Ta$_2$CrB$_6$ (P6/mmm), P-on-B substitution (site 1 of 2), 1-in-24 replacement by r2SCAN => near-Fermi-level density of states (DOS, window half-width ≈ 0.4 eV) 0.287 states/eV per atom, spin polarization near E$_F$ 3.41 %, total spin magnetic moment of the cell 9.429 μB, largest local spin magnetic moment μ$_{spin}$ 2.474 μB
Zr$_2$TiN (Immm), neutral interstitial C, calculated in a cell of 36 atoms by PBEsol => near-Fermi-level density of states (DOS, window half-width ≈ 0.4 eV) 0.710 states/eV per atom
La$_2$Zn$_4$Ge$_2$CN (C2/m) by AM05 => near-Fermi-level density of states (DOS, window half-width ≈ 0.4 eV) 0.269 states/eV per atom, formation energy referenced to the Cmcm phases of LaZn$_2$GeN and LaZn$_2$GeC -5.080 meV per atom
Ti$_2$NbPd (P4/mmm) by r2SCAN => near-Fermi-level density of states (DOS, window half-width ≈ 0.4 eV) 0.943 states/eV per atom